Simulation summary

Within HSE, the (10-11) surface of CaIr2P2 [P3221] (ending in P over Ir, from the bulk band edges) is found to have an electron affinity of 4.08 eV. Within r²SCAN with HSE06 band edges, a Sb-for-Sn substitution in In4 O12 Sn3 [P1] (1a (0.4, 0.69, 0.86)) (remark: further charges may be stable; Its formation energy is below zero at every Fermi level, so either the crystal takes up this defect in bulk, or a competing phase that would limit it isn't listed) is found to have a transition level above valence band (+1/0) of 2.74 eV and a transition level below conduction band (+1/0) of 0.01 eV. Within HSE, the (110) surface of columbite-type NiV2O6 [Pbcn] (ending in O over O and NiV, from the bulk band edges) is found to have an electron affinity of 5.91 eV. The (101) face of Bi1 S2 [P21] (top layer S, then Bi) was studied in r²SCAN+rVV10, where its surface energy equals 0.47 J/m2. U3Si [I4/mcm] was studied in r²SCAN, where its states at Fermi level with spin-orbit coupling equals 1.72 per eV per atom. A neutral O vacancy in Gd11Y5O24 [C2] (site 4c at 0.1 0.35 0.99, O-rich) was studied in r²SCAN, where its defect formation energy equals 6.85 eV. Within r²SCAN+rVV10 with HSE06 band edges, a Sb-on-S antisite in Ca2 S5 Sb2 [P21/c] (Wyck. 4e, frac. coords [0.12, 0.19, 0.06]) is found to have a unpaired electrons (charge +2) of 1, a unpaired electrons (charge +1) of 0.00, a unpaired electrons (charge 0) of 1 and a unpaired electrons (charge -1) of 0.00. Al on Mg's site in MgGaF5 [C2221] (in the growth that favours it most) was studied in r²SCAN with HSE06 band edges (remark: further charges may be stable), where its formation energy with Fermi level in mid gap equals -0.72 eV. Within HSE, the (010) face of C16H26Cu2N4O12 [P-1] (top layer H (out of H2O), then a half layer of H, C, HO (out of H2O) and H, from the bulk band edges) is found to have an ionization energy of 6.28 eV. The (110) face of S3 Sc4 [Cmmm] (top layer S, then 2 Sc and, on the other side, top layer 2 Sc, then 2 S) was studied in r²SCAN, where its mean surface energy equals 1.35 J/m² and its mean tensile surface stress averaged over directions equals 1.1 N/m. Within r²SCAN, the (10-10) face of hexagonal diamond Si (top layer Si, then Si, from the bulk band edges) is found to have an ionization energy of 4.72 eV. Experiment gives Si (Fd-3m) an ionisation energy of 5.1 eV (photothreshold). A neutral Si vacancy in cubic V3Si (Si-rich limit) was studied in r²SCAN (remark: ends as V on Si's site beside a vacancy of V), where its unrelaxed formation energy equals 5.40 eV.